Simulation summary

monoclinic AgCu2F4 (C2/c)
functional: r2SCAN+U
mean Bader basin volume V_Bader of Ag: 17.9 Å³
mean Bader basin volume V_Bader of Cu: 10.8 Å³
mean Bader basin volume V_Bader of F: 11.8 Å³

rhombohedral Ni4Sb3Se5 (R3)
functional: r²SCAN
mean Bader basin volume V_Bader of Ni: 12.2 Å³
mean Bader basin volume V_Bader of Sb: 21.6 Å³
mean Bader basin volume V_Bader of Se: 21.6 Å³

orthorhombic C3F4 (Pbcn)
functional: r2SCAN+rVV10
mean Bader basin volume V_Bader of C: 7.5 Å³
mean Bader basin volume V_Bader of F: 14.2 Å³

tetragonal LaRh2GaSn (P4/nmm)
functional: r²SCAN
mean Bader basin volume V_Bader of La: 22.0 Å³
mean Bader basin volume V_Bader of Rh: 21.9 Å³
mean Bader basin volume V_Bader of Ga: 15.5 Å³
mean Bader basin volume V_Bader of Sn: 20.6 Å³

cubic BaMg3Cu (Pm-3m)
functional: r²SCAN
mean Bader basin volume V_Bader of Ba: 33.2 Å³
mean Bader basin volume V_Bader of Mg: 14.5 Å³
mean Bader basin volume V_Bader of Cu: 58.2 Å³

Ca2NiCoN2 (Pmmm)
functional: r²SCAN
mean Bader basin volume V_Bader of Ca: 12.6 Å³
mean Bader basin volume V_Bader of Ni: 17.7 Å³
mean Bader basin volume V_Bader of Co: 17.9 Å³
mean Bader basin volume V_Bader of N: 13.9 Å³

Mg5Pt6Ga (Immm)
functional: r²SCAN
mean Bader basin volume V_Bader of Mg: 5.1 Å³
mean Bader basin volume V_Bader of Pt: 24.4 Å³
mean Bader basin volume V_Bader of Ga: 11.5 Å³

orthorhombic FeCoB2 (Pmc2_1)
functional: r²SCAN
mean Bader basin volume V_Bader of Fe: 8.6 Å³
mean Bader basin volume V_Bader of Co: 8.8 Å³
mean Bader basin volume V_Bader of B: 6.8 Å³

hexagonal NiRu4P3 (P6_3mc)
functional: r²SCAN
mean Bader basin volume V_Bader of Ni: 10.7 Å³
mean Bader basin volume V_Bader of Ru: 14.9 Å³
mean Bader basin volume V_Bader of P: 12.1 Å³

monoclinic Sr3La2YTe6 (C2/m)
functional: r2SCAN+rVV10
mean Bader basin volume V_Bader of Sr: 20.2 Å³
mean Bader basin volume V_Bader of La: 24.9 Å³
mean Bader basin volume V_Bader of Y: 17.9 Å³
mean Bader basin volume V_Bader of Te: 46.8 Å³

rhombohedral ZrTi6Ge4 (R-3m)
functional: r²SCAN
mean Bader basin volume V_Bader of Zr: 15.8 Å³
mean Bader basin volume V_Bader of Ti: 12.2 Å³
mean Bader basin volume V_Bader of Ge: 23.5 Å³

monoclinic C4H4CdN4O6 (P2_1/c)
functional: r2SCAN+rVV10
mean Bader basin volume V_Bader of Cd: 14.4 Å³
mean Bader basin volume V_Bader of C: 9.3 Å³
mean Bader basin volume V_Bader of O: 15.0 Å³
mean Bader basin volume V_Bader of N: 9.5 Å³
mean Bader basin volume V_Bader of H: 5.3 Å³

NiRhTaO6 (P42nm)
functional: r2SCAN+U
mean Bader basin volume V_Bader of Ni: 8.4 Å³
mean Bader basin volume V_Bader of Rh: 10.2 Å³
mean Bader basin volume V_Bader of Ta: 9.0 Å³
mean Bader basin volume V_Bader of O: 11.6 Å³

Dy4Po3S4 (C2/m)
functional: r2SCAN+rVV10
mean Bader basin volume V_Bader of Dy: 16.5 Å³
mean Bader basin volume V_Bader of Po: 43.3 Å³
mean Bader basin volume V_Bader of S: 28.0 Å³

K3Li2RuF9 (P-3m1)
functional: r²SCAN
mean Bader basin volume V_Bader of K: 18.0 Å³
mean Bader basin volume V_Bader of Li: 3.1 Å³
mean Bader basin volume V_Bader of Ru: 10.3 Å³
mean Bader basin volume V_Bader of F: 14.5 Å³

orthorhombic Mn2GaB2 (Cmmm)
functional: r²SCAN
mean Bader basin volume V_Bader of Mn: 9.9 Å³
mean Bader basin volume V_Bader of Ga: 13.5 Å³
mean Bader basin volume V_Bader of B: 8.3 Å³